Simulation summary

We ran SCAN on a neutral O vacancy (site 2 of 4) in HfO8Sn3 (No. 47) (24-atom cell, from the pure elements) (remark: doubtful: it includes the strain energy of another functional's geometry) and found that its formation energy is 4.72 eV.
We ran r2SCAN on Ta substituting for W in Mo5W (No. 10) (25% Ta) and found that its density of states within about 0.4 eV of the Fermi level is 0.516 states/eV per atom.
When As4CdIn3SeTl (No. 160) is calculated with MACE-MPA-0+D3(BJ) (machine-learned potential), the shear modulus (Hill average) is 16.11 GPa, the Young's modulus (Hill average) is 44.00 GPa, the elastic constant C11 is 81.93 GPa, the elastic constant C12 is 43.42 GPa, the elastic constant C13 is 37.53 GPa and the elastic constant C33 is 88.38 GPa.
When a neutral Ge vacancy (site 4 of 6) in Ge6Si5Sn (No. 156) (36-atom cell, from the pure elements) is calculated with PBEsol (remark: doubtful: it includes the strain energy of another functional's geometry), the formation energy is 2.77 eV.
We ran PET-OMat-S (machine-learned potential) on Ga substituting for Si (site 3 of 5) in GeSi5N8 (Pm) (1 in 10) and found that its substitution energy is 2.88 eV.
When Mo substituting for Nb (site 2 of 3) in C3Nb3Ta (No. 160) (under +1.5% of biaxial strain in the (0001) plane (on the ordered crystal's own axes), 1 in 12) is calculated with r2SCAN+SOC (remark: doubtful: it includes the strain energy of another functional's geometry), the substitution energy is 0.59 eV.
When GeTiO3 (R-3) is calculated with PBE, the density is 3.569 g/cm³, the mean distance to the nearest neighbour is 1.920 Å, the lattice constant a is 5.043 Å, the lattice constant c is 21.35 Å and the mean distance from Ge to its 6 nearest neighbours is 2.721 Å.
We ran PBEsol+D3(BJ) on the (0001) surface of dhcp Cu (10.4 Å film) (remark: doubtful: the k-mesh, or the interpolation on it, may be too coarse) and found that its surface energy is 2.66 J/m2. Experiment gives Cu (Fm-3m) a mean surface energy of 1.78 J/m².
When a (110) film of Ca (about 10 Å thick, with La for the outermost Ca) is calculated with PBEsol, the work function is 2.75 eV.
We ran PBE on La3Y (No. 194) and found that its volume is 36.6 Å³/atom.
When Au2Cu (No. 164) is calculated with PBE, the formation energy is -0.01 eV/atom.
We ran PBE+D3 on CdTe4Zn3 (No. 215) (remark: doubtful: the pseudopotential, basis or grid may have caused an error) and found that its highest zone-centre vibration of the computed cell is 160.0 cm⁻¹.
When TcNi3 (Pm-3m) is calculated with PBEsol, the density is 10.07 g/cm³, the mean distance to the nearest neighbour is 2.519 Å, the lattice constant a is 3.562 Å, the mean distance from Tc to its 12 nearest neighbours is 2.519 Å and the mean distance from Ni to its 12 nearest neighbours is 2.519 Å.
We ran PET-OMat-S (machine-learned potential) on Cl substituting for Se (next to 2 Hg and 2 Zn) in HgMgSe4Zn2 (No. 25) (1 in 16) and found that its substitution energy is -0.33 eV.
We ran r2SCAN on Zn substituting for Cd (site 4 of 4) in Cd2HgTe3 (No. 6) (1 in 8) and found that its lattice constant a is 7.989 Å, its lattice constant b is 4.619 Å, its lattice constant c is 11.30 Å, its mean distance from the doped site to its 4 nearest neighbours is 2.688 Å and its change in volume per atom is -1.705 %.
We ran PBE on a neutral N vacancy in Ba3N (No. 162) (24-atom cell, Ba-rich) and found that its formation energy is 0.54 eV.
We ran PBE+D3(BJ) on a sheet of Ga2SeS (R3m) (1 layer) and found that its cleavage energy is 0.30 J/m2.
We ran PBEsol on a neutral N vacancy (site 2 of 3) in Hf3N5Zr2 (No. 71) (30-atom cell) and found that its mean outward shift of the defect site's first shell of neighbours is 0.042 Å and its largest shift of a host atom is 0.052 Å.
When AsPTa2 (No. 44) is calculated with PET-OMat-S (machine-learned potential), the shear modulus (Hill average) is 105.6 GPa and the Young's modulus (Hill average) is 267.4 GPa.
We ran PBE on Hg substituting for Ga in GaO3Sc (No. 161) (1 in 8) and found that its lattice constant a is 5.279 Å, its lattice constant c is 14.23 Å, its mean distance from the doped site to its 6 nearest neighbours is 2.339 Å and its change in volume per atom is 3.839 %.
When AsIn5P4 (No. 160) is calculated with PBE (remark: doubtful: it includes the strain energy of another functional's geometry), the formation energy is -0.22 eV/atom.
When a sheet of 2H-WSSe (P63mc) (2 layers) is calculated with PBE+D3(BJ), the cleavage energy is 0.64 J/m2.
When the (1 1 0) surface of O4PaY (No. 141) (7.5 Å film) is calculated with optB86b-vdW, the ionization potential is 5.11 eV.
When Sb substituting for Se in Mg3SSe2 (No. 119) (10% Sb) is calculated with PBE, the net spin moment of the cell is 0.999 μB and the largest spin moment on one atom is 0.261 μB.
We ran revPBE on an isolated sheet of BN (No. 187) (2 layers) (remark: doubtful) and found that its electron affinity is 1.22 eV. Experimentally, BN (cubic, F-43m) has an electron affinity of -0.3 eV.
We ran r2SCAN+D3(BJ) on Al substituting for vanadium in MoS4V (No. 187) (1 in 4) and found that its substitution energy is 2.35 eV.
When the (1 1 0) surface of GeMoSi3W (No. 99) (9.1 Å film) is calculated with PBE, the density of states within about 0.2 eV of the Fermi level is 0.490 states/eV per atom.
We ran PBE on the (10-10) surface of wurtzite HgTe (P63mc) (16.0 Å film) and found that its electron affinity is 4.74 eV. Experiment gives HgTe (F-43m) an electron affinity of 5.5 eV.
When the (1 0 0) surface of Cu2Ni (No. 12) (11.4 Å film) is calculated with PBE, the surface energy is 1.95 J/m2.
When an isolated sheet of Bi2MnTe4 (No. 166) (1 layer) is calculated with LDA, the ionization potential is 4.85 eV.
When NbS8TaW2 (No. 1) is calculated with GFN1-xTB (tight binding), the density of states within about 0.4 eV of the Fermi level is 0.597 states/eV per atom.
We ran PBEsol on Co3Nb2Ru3 (No. 115) and found that its density of states within about 0.4 eV of the Fermi level is 1.080 states/eV per atom.